Calculated properties

compound, space group, system, functional, remark, result
elemental silicon, -, "In_{Si}–Cr_{i} pair, charge 0, spin 5/2, about C3v symmetry, nucleus: In with 4 Si at 2.45 to 2.60 Å and 1 Cr at 2.64 Å, part of the defect, 2.64 Å from the atom with the most spin", HSE06 hybrid DFT, -, Voronoi spin population of the atom 0.051 electrons; atomic s spin population ρ_s (PAW sphere) -0.003 electrons; spin-up minus spin-down p occupation in the atom's PAW sphere 0.032 electrons; integrated d spin density inside the atomic PAW sphere 0.011 electrons
4H-SiC, P63mc, "B on Si's site next to F on C's site, 4H polytype, charge +1, spin 1/2, on the hexagonal site of Si and the quasi-cubic site of C, about C1 symmetry, nucleus: Si with 1 F at 1.83 Å and 3 C at 1.83 to 1.85 Å, 3.47 Å from the atom with the most spin", PBEsol on HSE06 geometries, this charge is never the stable one, Voronoi spin population of the atom 0.042 electrons